- a-In-Zn-O (cation ratio In:Zn = 5:1), O atom (neighbours In at 2.14 Å (which has 6 O), In at 2.17 Å (5 O), In at 2.20 Å (6 O), In at 2.46 Å (6 O); 3.7 Å from the defect) at an O vacancy holding one H (charge -1; as H on metal; the missing O was bonded to 3 In; nearest metals In at 1.7 Å, In at 2.0 Å, In at 2.3 Å, In at 2.9 Å and Zn at 3.4 Å): DFT (r2SCAN) (remark: not checked against measurements; a learned potential made the glass; the structure isn't a minimum in HSE06; it may ionize in a larger cell; metals trap two of the electrons, and in HSE06 such forms are almost never as stable as charge +1; without the cell's charged background, about 0.2 eV higher per unit of positive charge; with the core hole its sign may differ) initial-state O 1s binding-energy shift (relative to its element's mean in the defect-free film) -0.31 eV, initial-state O 1s binding-energy shift (relative to the same atom without the defect) -0.58 eV
- amorphous In-Ga oxide (In:Ga = 1:5), O atom (bonded to 2 In and 2 Ga; to 3 In and 1 Ga without the defect; 2.51 Å from the defect) at interstitial H (charge -1; as a hydroxyl; nearest metals Ga at 2.4 Å, Ga at 2.7 Å, In at 2.7 Å, Ga at 2.8 Å and In at 3.2 Å): DFT (r2SCAN) (remark: not checked against measurements; a learned potential made the glass; it may ionize in a larger cell; metals trap two of the electrons, and in HSE06 such forms are almost never as stable as charge +1; without the cell's charged background, about 0.2 eV higher per unit of positive charge; with the core hole its sign may differ) initial-state O 1s binding-energy shift (relative to its element's mean in the defect-free film) -0.31 eV, initial-state O 1s binding-energy shift (relative to the same atom without the defect) -0.42 eV
- a-Ga-Zn-O (cation ratio Ga:Zn = 1:1), O atom (bonded to 2 Ga and 2 Zn; to 2 Ga and 1 Zn without the defect; 3.90 Å from the defect) at an O vacancy (charge +2; the missing O was bonded to 2 Ga and 1 Zn; nearest metals Zn at 1.8 Å, Ga at 2.0 Å, Ga at 2.4 Å, Ga at 3.0 Å and Zn at 3.2 Å): DFT (r2SCAN) (remark: not checked against measurements; a learned potential made the glass; without the cell's charged background, about 0.2 eV higher per unit of positive charge; with the core hole its sign may differ) initial-state O 1s binding-energy shift (relative to its element's mean in the defect-free film) 0.77 eV, initial-state O 1s binding-energy shift (relative to the same atom without the defect) 0.52 eV
- a-In-Ga-O (cation ratio In:Ga = 1:2), O atom (bonded to 1 In and 2 Ga; to 2 In and 1 Ga without the defect; 2.49 Å from the defect) at an O vacancy (charge +2; the missing O was bonded to 3 Ga; nearest metals Ga at 2.2 Å, Ga at 2.6 Å, Ga at 2.6 Å, Ga at 3.1 Å and Ga at 3.2 Å): DFT (r2SCAN) (remark: not checked against measurements; a learned potential made the glass; includes a lasting rearrangement of the glass; without the cell's charged background, about 0.2 eV higher per unit of positive charge; with the core hole its sign may differ) initial-state O 1s binding-energy shift (relative to its element's mean in the defect-free film) -0.23 eV, initial-state O 1s binding-energy shift (relative to the same atom without the defect) -0.22 eV
- a-In-Zn-O (cation ratio In:Zn = 1:2), O atom (bonded to 1 In and 3 Zn; 3.45 Å from the defect) at an O vacancy (charge +2; the missing O was bonded to 3 Zn; nearest metals Zn at 2.1 Å, Zn at 2.2 Å, Zn at 2.8 Å, Zn at 2.8 Å and Zn at 3.2 Å): DFT (r2SCAN) (remark: not checked against measurements; a learned potential made the glass; without the cell's charged background, about 0.2 eV higher per unit of positive charge; with the core hole its sign may differ) initial-state O 1s binding-energy shift (relative to its element's mean in the defect-free film) 0.27 eV, initial-state O 1s binding-energy shift (relative to the same atom without the defect) -0.03 eV
- a-Ga-Zn-O (cation ratio Ga:Zn = 5:1), O atom (bonded to 3 Ga; 2.26 Å from the defect) at an O vacancy (charge +2; the missing O was bonded to 3 Ga; nearest metals Ga at 1.8 Å, Ga at 2.0 Å, Ga at 2.4 Å, Ga at 3.2 Å and Ga at 3.2 Å): DFT (r2SCAN) (remark: not checked against measurements; a learned potential made the glass; without the cell's charged background, about 0.2 eV higher per unit of positive charge; with the core hole its sign may differ) initial-state O 1s binding-energy shift (relative to its element's mean in the defect-free film) -0.05 eV, initial-state O 1s binding-energy shift (relative to the same atom without the defect) 0.32 eV
- amorphous InGaZnO4 of low density (5.53 g/cm³), O atom (bonded to 1 In, 1 Ga and 2 Zn; 3.14 Å from the defect) at an O vacancy with one H 2.7 Å away (charge -1; as H on metal; the missing O was bonded to 2 In and 1 Zn; the metals nearest to the vacant site are Zn at 1.7 Å, In at 1.7 Å, In at 2.3 Å, Zn at 3.2 Å and In at 3.3 Å): DFT (r2SCAN) (remark: not checked against measurements; a learned potential made the glass; metals trap two of the electrons, and in HSE06 such forms are almost never as stable as charge +1; without the cell's charged background, about 0.2 eV higher per unit of positive charge; with the core hole its sign may differ) initial-state O 1s binding-energy shift (relative to its element's mean in the defect-free film) 0.08 eV, initial-state O 1s binding-energy shift (relative to the same atom without the defect) -0.12 eV
- a-In-Ga-O (cation ratio In:Ga = 2:1), O atom (bonded to 3 In and 1 Ga; 3.57 Å from the defect) at two interstitial H from a split H2 (charge 0; as one H on metal and a hydroxyl; the metals nearest to either H are In at 1.7 Å, Ga at 2.5 Å, In at 2.7 Å, In at 2.8 Å and In at 3.0 Å): DFT (r2SCAN) (remark: not checked against measurements; a learned potential made the glass; with the core hole its sign may differ) initial-state O 1s binding-energy shift (relative to its element's mean in the defect-free film) 0.42 eV, initial-state O 1s binding-energy shift (relative to the same atom without the defect) 0.20 eV
- amorphous phase of In-Ga-Zn-O with 3:1:1 cation stoichiometry, O atom (bonded to 3 In; 3.83 Å from the defect) at an O vacancy holding one H (charge -1; as H on metal; the missing O was bonded to 2 In and 2 Zn; nearest metals Zn at 1.7 Å, In at 2.2 Å, Zn at 2.3 Å, In at 2.6 Å and Zn at 3.7 Å): DFT (r2SCAN) (remark: not checked against measurements; a learned potential made the glass; it may ionize in a larger cell; metals trap two of the electrons, and in HSE06 such forms are almost never as stable as charge +1; without the cell's charged background, about 0.2 eV higher per unit of positive charge; with the core hole its sign may differ) initial-state O 1s binding-energy shift (relative to its element's mean in the defect-free film) -0.32 eV, initial-state O 1s binding-energy shift (relative to the same atom without the defect) -0.14 eV
- amorphous In-Ga oxide (In:Ga = 1:1), O atom (bonded to 3 In and 1 Ga; 3.66 Å from the defect) at an O vacancy holding one H (charge -1; as H on metal; the missing O was bonded to 3 In and 1 Ga; nearest metals In at 1.6 Å, Ga at 1.7 Å, In at 2.4 Å, In at 2.4 Å and Ga at 3.6 Å): DFT (r2SCAN) (remark: not checked against measurements; a learned potential made the glass; metals trap two of the electrons, and in HSE06 such forms are almost never as stable as charge +1; without the cell's charged background, about 0.2 eV higher per unit of positive charge; with the core hole its sign may differ) initial-state O 1s binding-energy shift (relative to its element's mean in the defect-free film) -0.03 eV, initial-state O 1s binding-energy shift (relative to the same atom without the defect) -0.07 eV
- amorphous phase of In-Ga-Zn-O with 2:1:2 cation stoichiometry, O atom (bonded to 1 In and 2 Zn; to 1 In, 1 Ga and 2 Zn without the defect; 2.60 Å from the defect) at interstitial H (charge +1; as a hydroxyl; nearest metals Zn at 2.3 Å, Ga at 2.5 Å, Zn at 2.5 Å, In at 2.7 Å and Ga at 2.9 Å): DFT (r2SCAN) (remark: not checked against measurements; a learned potential made the glass; without the cell's charged background, about 0.2 eV higher per unit of positive charge; with the core hole its sign may differ) initial-state O 1s binding-energy shift (relative to its element's mean in the defect-free film) -0.10 eV, initial-state O 1s binding-energy shift (relative to the same atom without the defect) -0.42 eV
- a-Ga-Zn-O (cation ratio Ga:Zn = 1:2), O atom (bonded to 3 Ga; 2.82 Å from the defect) at an O vacancy holding one H (charge +1; as H on metal; the missing O was bonded to 2 Ga and 1 Zn; nearest metals Ga at 2.1 Å, Zn at 2.3 Å, Ga at 2.4 Å, Ga at 3.0 Å and Zn at 3.2 Å): DFT (r2SCAN) (remark: not checked against measurements; a learned potential made the glass; includes a lasting rearrangement of the glass; without the cell's charged background, about 0.2 eV higher per unit of positive charge; with the core hole its sign may differ) initial-state O 1s binding-energy shift (relative to its element's mean in the defect-free film) 0.16 eV, initial-state O 1s binding-energy shift (relative to the same atom without the defect) 0.19 eV
- amorphous phase of In-Ga-Zn-O with 2:3:1 cation stoichiometry, O atom (bonded to 1 In and 2 Ga; 2.78 Å from the defect) at an O vacancy (charge 0; the missing O was bonded to 1 In, 2 Ga and 1 Zn; nearest metals In at 1.6 Å, Ga at 1.7 Å, Ga at 2.3 Å, Zn at 2.8 Å and Ga at 3.4 Å): DFT (r2SCAN) (remark: not checked against measurements; a learned potential made the glass; with the core hole its sign may differ) initial-state O 1s binding-energy shift (relative to its element's mean in the defect-free film) -0.48 eV, initial-state O 1s binding-energy shift (relative to the same atom without the defect) 0.06 eV
- a-Ga-Zn-O (cation ratio Ga:Zn = 1:5), O atom (bonded to 4 Zn; 2.82 Å from the defect) at interstitial H (charge -1; as H on metal; nearest metals Zn at 1.6 Å, Zn at 1.8 Å, Zn at 3.0 Å, Zn at 3.0 Å and Zn at 3.2 Å): DFT (r2SCAN) (remark: not checked against measurements; a learned potential made the glass; usually not the lowest form at this charge; without the cell's charged background, about 0.2 eV higher per unit of positive charge; with the core hole its sign may differ) initial-state O 1s binding-energy shift (relative to its element's mean in the defect-free film) 0.05 eV, initial-state O 1s binding-energy shift (relative to the same atom without the defect) -0.28 eV
- amorphous In-Ga-Zn oxide (In:Ga:Zn = 1:3:6), O atom (bonded to 2 Ga and 1 Zn; 3.04 Å from the defect) (the lower in shift of 2 such) at an O vacancy (charge 0; the missing O was bonded to 1 Ga and 3 Zn; nearest metals Zn at 1.5 Å, Ga at 1.6 Å, Zn at 2.0 Å, Zn at 2.7 Å and Zn at 3.5 Å): DFT (r2SCAN) (remark: not checked against measurements; a learned potential made the glass; with the core hole its sign may differ) initial-state O 1s binding-energy shift (relative to its element's mean in the defect-free film) -0.16 eV, initial-state O 1s binding-energy shift (relative to the same atom without the defect) -0.27 eV
- a-In-Zn-O (cation ratio In:Zn = 1:3), O atom (bonded to 2 In and 2 Zn; 3.30 Å from the defect) at interstitial H (charge -1; as H on metal; nearest metals Zn at 1.7 Å, Zn at 1.8 Å, Zn at 2.4 Å, Zn at 3.0 Å and Zn at 3.3 Å): DFT (r2SCAN) (remark: not checked against measurements; a learned potential made the glass; it may ionize in a larger cell; usually not the lowest form at this charge; without the cell's charged background, about 0.2 eV higher per unit of positive charge; with the core hole its sign may differ) initial-state O 1s binding-energy shift (relative to its element's mean in the defect-free film) -0.26 eV, initial-state O 1s binding-energy shift (relative to the same atom without the defect) -0.01 eV
- a-Ga-Zn-O (cation ratio Ga:Zn = 2:1), O atom (bonded to 3 Ga; 3.88 Å from the defect) at interstitial H (charge +1; as a hydroxyl; nearest metals Ga at 2.5 Å, Zn at 2.6 Å, Ga at 3.2 Å, Zn at 3.3 Å and Ga at 3.3 Å): DFT (r2SCAN) (remark: not checked against measurements; a learned potential made the glass; includes a lasting rearrangement of the glass; without the cell's charged background, about 0.2 eV higher per unit of positive charge; with the core hole its sign may differ) initial-state O 1s binding-energy shift (relative to its element's mean in the defect-free film) 0.50 eV, initial-state O 1s binding-energy shift (relative to the same atom without the defect) 0.15 eV